Simulation summary

r²SCAN+rVV10 run on bare Ru(0001) slab, reaction RuO4 → RuO3* + O* at a full inhibitor layer of benzenethiol (bound by PhSH → C6H5S* + ½ H2; 1.9 per nm²), less one molecule per cell,, 1.57 nm² supercell (remark: not checked against measurements; from a constrained structure, not a true saddle) finished: ΔE‡ relative to the separated reactants = -5.31 eV, transition-state energy difference between the inhibited and uninhibited surfaces (inhibited − uninhibited, each at its best site) = -0.05 eV